First-principles data

Cs₄Cu₄TeSe₃ in Cm, No. 8 was studied in PBEsol, where its average volume per atom equals 36.6 Å³/atom.